DFT results

ScAl (Pm3̄m), dissolved Sb, Δμi ≤ 0 and vacancy E_f ≥ 0 as the only bounds on the rich limits, no limits from other compounds | RPBE on r²SCAN geometries (remark: the same calculation in r2SCAN missed its lab check; may not be converged with the cell's size; this route is in doubt) | equilibrium activation energy of diffusion by Sc vacancies, from its most stable site (Sc-rich): 3.86 eV | equilibrium activation energy of diffusion by Sc vacancies, from its most stable site (Al-rich): 1.27 eV